DFT results

r²SCAN predicts that Na2Cd2AsP (#115) has a unit cell dimension a of 4.568 angstrom, a unit-cell parameter c of 6.455 angstrom, a theoretical density of 4.644 g/cm3 and a ⟨d_NN⟩ of 2.784 angstrom.
r²SCAN predicts that IrCo4Ag (#156) has a mean density of states in a window of roughly ±0.2 eV centred on E_F of 0.767 states/eV per atom, a degree of spin polarisation around E_F of -42.47 %, a Voigt–Reuss–Hill shear modulus of 61.96 GPa, a Young's modulus E in the Hill approximation of 168.7 GPa, a stiffness matrix element C11 of 320.2 GPa and a stiffness matrix element C12 of 197.9 GPa.